We ran LDA on Ge2SeTe [R3m] (-1.5% uniaxial strain along [1-100]) and found that its cell volume per atom is 25 A^3/atom.